{"formula": "dissociative electron ionisation of isolated C2F3 (products: CF2, CF⁺, 2 e⁻)", "case": "parent molecule: trifluorovinyl radical", "xc": "r2SCAN-D4//ωB97X-D3(BJ)", "remark": "not checked against measurements", "thermochemical onset at 0 K [eV]": 12.62}
{"formula": "gas-phase dissociative electron attachment e⁻ + Si(NEt2)(OMe)3 → Si(OMe)3 + NEt2⁻", "xc": "ωB97M-V//ωB97X-D3(BJ)", "remark": "not checked against measurements", "thermochemical onset at 0 K [eV]": 3.77}
{"formula": "Ru(CO)(PH3)⁻ formation through loss of neutral CO in DEA to gaseous Ru(CO)2(PH3)", "xc": "CCSD(T)//ωB97X-D3(BJ)", "remark": "not checked against measurements", "thermochemical onset at 0 K [eV]": 0.84}
{"formula": "dissociative electron ionisation of isolated RuCl2(CO) (products: RuCl2, CO⁺, 2 e⁻)", "xc": "B2GP-PLYP-D3(BJ)//ωB97X-D3(BJ)", "remark": "not checked against measurements", "thermochemical onset at 0 K [eV]": 15.41}
{"formula": "process AsFCl2(g) + e⁻ → AsFCl(g) + Cl⁺(g) + 2e⁻", "xc": "r2SCAN-D4//ωB97X-D3(BJ)", "remark": "not checked against measurements", "thermochemical onset at 0 K [eV]": 16.37}
{"formula": "the gas-phase dissociative ionization e⁻ + SiMe2(nBu) → SiMe2 + nBu⁺ (rearranged) + 2 e⁻", "xc": "r2SCAN-D4//ωB97X-D3(BJ)", "remark": "not checked against measurements", "thermochemical onset at 0 K [eV]": 9.73}
{"formula": "gas-phase dissociative electron attachment e⁻ + OsMe3 → OsMe2⁻ + CH3", "xc": "B2GP-PLYP-D3(BJ)//ωB97X-D3(BJ)", "remark": "not checked against measurements", "thermochemical onset at 0 K [eV]": 1.60}
{"formula": "F-loss channel forming WHF2⁻ in DEA to gaseous WHF3", "xc": "ωB97M-V//ωB97X-D3(BJ)", "remark": "not checked against measurements; a ground state's spin is unsure", "thermochemical onset at 0 K [eV]": 4.41}